Calculated properties

Calculations on ordered W0.5Mo0.5 (space group Ama2) with LDA (remark: doubtful: it includes the strain energy of another functional's geometry) yield a formation energy from the elements of 0.11 eV per atom.